{"compound": "hydroxylated monoclinic ZrO₂ (-111) surface with a bridging OH density of 4.5 nm⁻²", "system": "reaction C4H9O2* + H* → C4H10O2 at a full inhibitor layer of butanal (bound by butanal + H* → C4H9O*; 3.0 per nm²), simulation cell cross-section 1.33 nm²", "method": "transition-state theory on HSE06-D3(BJ)//r2SCAN+rVV10", "remark": "r2SCAN+rVV10 missed its lab check on layers' densities and losses; the reference surface relaxed to a lower form", "forward activation energy from the Arrhenius equation at 250 °C [eV]": 0.96, "log10(k_f/s⁻¹) at 250 °C": 3.1, "log10(k_−1/s⁻¹) for the reverse step at 250 °C": 10.5, "−k_B d ln k_des/d(1/T) of the gaseous product at 250 °C [eV]": 1.69, "log10 k_des (k_des in s⁻¹) for the gaseous product at 250 °C": 2.4}
{"compound": "GaN", "space_group": "P63mc", "system": "Y on Ga's site at the I2 stacking fault on (0001), charge 0", "method": "PBEsol on r2SCAN geometries", "remark": "not checked against measurements", "segregation energy at the site closest to the fault plane (negative = bound) [eV]": 0.153, "segregation energy at the lowest-energy site near the fault (negative = bound) [eV]": 0.012}
{"compound": "Al₃Sc", "space_group": "#221", "system": "freestanding NW (wire axis ∥ [111], D = 1.68 nm), 92-atom Al₆₉Sc₂₃ repeat unit", "method": "PBEsol on rescaled r2SCAN geometries", "remark": "not checked against measurements", "energy per atom relative to the bulk crystal at 0 K [eV/atom]": 0.427, "excess energy normalized by the nominal surface area at 0 K [J m-2]": 1.70}
{"compound": "wurtzite InN", "system": "boron replacing indium (B(In))", "method": "DD-RSH-CAM", "remark": "an unsure finite-size correction; this method missed its lab check", "transition level (3+/4+) above E_v [eV]": 0.59, "transition level (3+/4+) below E_c [eV]": 0.09}
{"compound": "a C dangling bond (backed by three Si) with added F near the interface of SiO2 on the polar faces of 4H-SiC (model 3)", "system": "0.9 Å into the 4H-SiC from interface 2, the C face, (000-1), of 4H-SiC against SiO2", "method": "TASK", "remark": "one site in one model; a metastable level in HSE06; a lower structure may be missing; a nearby site is lower; a lower state of another sort isn't counted; the same calculation in HSE06 missed its lab check", "thermodynamic charge-state transition energy (0/-1) measured from the valence band top of 4H-SiC [eV]": 2.59}
{"compound": "amorphous form of InGaZnO₄", "system": "In atom (neighbours O at 2.07, 2.08, 2.16, 2.21 and 2.29 Å; nearest metal Zn at 3.01 Å; 4.02 Å from the defect) at an O vacancy (charge +1; the missing O was bonded to 2 In and 2 Zn; nearest metals Zn at 1.9 Å, In at 2.1 Å, In at 2.4 Å, Ga at 3.0 Å and Zn at 3.4 Å)", "method": "LAK on r2SCAN geometries", "remark": "not checked against measurements; a learned potential made the glass; it may ionize in a larger cell; the isotropic part lacks core polarization; this form is never the stable one in HSE06", "¹¹⁵In isotropic hyperfine coupling constant [MHz]": 117, "weakest principal hyperfine coupling to the indium-115 nucleus [MHz]": 116, "middle eigenvalue of the In-115 hyperfine matrix (ordered by magnitude) [MHz]": 116, "¹¹⁵In hyperfine coupling tensor principal component (largest in magnitude) [MHz]": 118}
{"compound": "amorphous In-Ga oxide (In:Ga = 2:1)", "system": "In atom (bonded to 4 O; to 5 O without the defect; 3.05 Å from the defect) at interstitial H (charge -1; as a hydroxyl; nearest metals Ga at 2.4 Å, In at 2.5 Å, Ga at 2.6 Å, In at 2.6 Å and In at 2.7 Å)", "method": "HSE06 on r2SCAN geometries", "remark": "such values missed their lab check, which had only other elements; a learned potential made the glass; metals trap two of the electrons, and in HSE06 such forms are almost never as stable as charge +1", "¹¹⁵In C_Q [MHz]": -194}
{"compound": "inward diffusion of O at the Ni/Si-terminated NiSi(111) surface", "system": "axes b < a < c, the most weakly bound atom of an adsorbed layer of 10.4 O atoms/nm² (8 per cell), with the others left on the surface, from its most stable site on the surface to that up to 2.15 Å deep", "method": "RPBE + harmonic transition-state theory on rescaled rev-vdW-DF2 geometries and vibrations", "remark": "not checked against measurements; the layer reconstructs the surface, and other reconstructions may be lower; the saddle leads to a state with another adatom moved", "common logarithm of the first-order rate constant (s⁻¹) at 200 °C": 0.2, "common logarithm of the first-order rate constant (s⁻¹) at 300 °C": 2.4, "common logarithm of the first-order rate constant (s⁻¹) at 400 °C": 4.0}